Computed values

Calculations on Hf$_{0.5}$Zr$_{0.5}$O$_2$ (polar orthorhombic Pca2₁) doped with Ba on 3.12% of the cation sublattice and charge-balanced by vacancies on 1.56% of O sites (lattice-matched to the polar phase's (001) plane under +1% biaxial strain, own minimum-energy orientation, cation disorder from a single Zr$_{16}$Hf$_{15}$BaO$_{63}$ SQS) with r2SCAN+rVV10 yield an effective coordination number of O of 3.3 and a mean bond length at O sites of 2.139 angstrom.